First-principles data

Calculations on a Zr atom (bonded to 7 O at 2.06 to 2.28 Å; 3.3 Å from the defect's centre; 4.9 Å into the amorphous ZrO2 from the other interface) at interstitial H (charge +1; 5.1 Å into the amorphous ZrO2 from the interface) in a stack of amorphous ZrO2/amorphous Al2O3 heterostructure with DFT-HSE06 (remark: one small model of the interface; includes a wider rearrangement of the stack) yield an intrinsic-atomic-orbital (IAO) charge of Zr (ground state) of 1.56 e.